Calculated properties

hydroxylated m-ZrO2(-111) at a bridging OH coverage of 4.5 nm⁻², surface Zr atom (bonded to 6 O, and to N of the adsorbate; 1.4 Å below the adsorbate-free surface's top heavy atom; one of 2 alike) beside intact adsorbed Ti(NMe2)4, coverage 0.75 per nm² by r²SCAN on r²SCAN+rVV10 geometries (remark: a bond of the surface opens) -> Bader charge on Zr in the ground state 2.64 e, Bader charge on Zr in the core-hole state, including the charge of the hole 2.68 e, spread of initial-state Zr 3d5/2 binding-energy shifts over like sites (maximum minus minimum) 0.34 eV